Computed values

BaAgBiSeS₂ [#6]; HSE06; max. Γ phonon freq. (computed cell) 244.8 cm-1; mixing enthalpy with respect to P21/m BaAgBiSe₃ and P21/m BaAgBiS₃ 12.16 meV per atom
Y2S3 [C2/m]; r2SCAN; max. Γ phonon freq. (computed cell) 310.6 cm-1
ScInN₂ [#115]; r2SCAN; max. Γ phonon freq. (computed cell) 630.5 cm-1; mixing enthalpy with respect to F4̄3m InN and F4̄3m ScN 0.770 meV per atom
GaBiS3 [P21/m]; HSE06; max. Γ phonon freq. (computed cell) 346.6 cm-1
PtPd3Mn4 [I4/mmm], -3.6% uniaxial strain along [100]; SevenNet-0 (machine-learned potential); max. Γ phonon freq. (computed cell) 228.1 cm-1; E(ε) − E(0) 4.533 meV per atom; uniaxial tensile stress (negative in compression) -3.028 GPa
Ir₂In₂Al [#12]; MACE-MPA-0 (machine-learned potential); max. Γ phonon freq. (computed cell) 360.9 cm-1
AlGa₃Sb₄ [#215]; PBEsol; max. Γ phonon freq. (computed cell) 312.3 cm-1; mixing enthalpy with respect to F4̄3m GaSb and F4̄3m AlSb 3.061 meV per atom
La4Sn3PbO4 [I4mm]; r2SCAN; max. Γ phonon freq. (computed cell) 509.2 cm-1; mixing enthalpy with respect to P4/nmm LaSnO and P4/nmm LaPbO 2.173 meV per atom
cubic barium chloride; r2SCAN; max. Γ phonon freq. (computed cell) 191.4 cm-1
Ag₄TiGeS₆ [#1]; r2SCAN; max. Γ phonon freq. (computed cell) 452.4 cm-1; mixing enthalpy with respect to Cc Ag₂GeS₃ and Cc Ag₂TiS₃ -3.964 meV per atom
CsRbAgCl₇ [#119]; PBEsol; max. Γ phonon freq. (computed cell) 353.6 cm-1
Ag₄Se₃S [#6]; PET-OMat-S (machine-learned potential); max. Γ phonon freq. (computed cell) 259.0 cm-1